Computed values

Calculations on the neutral B vacancy (V_B) in hexagonal TiB2 (supercell size: 24 atoms) with PBE yield a density of states within about 0.4 eV of the Fermi energy of 0.269 states/eV per atom.